First-principles data

crystal & symmetry & case & functional & remark & result \\
\hline
Al$_{12}$Ga$_{6}$Ti$_{6}$VZn$_{3}$ & No. 148 & - & DFT (r2SCAN) & - & bulk elastic modulus 111 GPa \\
BeN$_{2}$Si & No. 33 & - & r2SCAN, without spin-orbit coupling, over all directions & - & conduction-band effective mass 0.60 m₀ \\
Nb$_{3}$Al$_{2}$C (niobium aluminum carbide) & No. 213 & (110) slab & DFT (r2SCAN) & - & surface energy per unit area 2.38 J m-2 \\
Ba$_{2}$FGaHfO$_{5}$ & No. 107 & (001) slab & DFT (r2SCAN) & may be polar & surface energy per unit area 1.27 J m-2 \\
Mg-Ti-Ru compound MgTi$_{6}$Ru$_{7}$ & No. 148 & - & DFT (r2SCAN) & - & crystallographic density D$_{x}$ 8.39 g/cc; ΔE vs. competing phases 2 meV per atom; cohesive energy (E$_{coh}$) 6.01 eV atom⁻¹; density of states at the Fermi energy 0.32 per eV per atom \\
AsInTeZn & No. 160 & - & r2SCAN+rVV10 & - & bulk elastic modulus 56 GPa \\
NbIrSi & F-43m & (211) surface & DFT (r2SCAN) & may be polar & surface energy per unit area 2.66 J m-2 \\
monoclinic BaBiO$_{3}$ & No. 12 & (31$\bar{1}$) slab & r2SCAN+rVV10 & - & surface energy per unit area 0.81 J m-2 \\
Ta-W-Pd compound TaW$_{2}$Pd & No. 131 & (112) slab & DFT (r2SCAN) & on (112), O next to Ta, H to Pd and W & final-state energy for H$_{2}$O dissociation onto adjacent sites (r2SCAN) -2.42 eV \\
Mg6TiO8 & P4332 & (100) surface & DFT (r2SCAN) & - & ionization potential (IP) 5.61 eV \\
KSc$_{3}$S$_{5}$ (potassium scandium sulfide) & No. 62 & - & the study of doping limits (r2SCAN, against HSE06's band edges) & - & E$_{F}$ − E$_{V}$ at the p-type doping limit 0.06 eV; depth of the n-type pinning level below the bottom of the conduction band -0.46 eV \\
ScHfCo$_{2}$Si$_{2}$ (scandium hafnium cobalt silicide) & No. 31 & - & DFT (r2SCAN) & - & average formation energy E$_{f}$ for a vacancy set 2.54 eV \\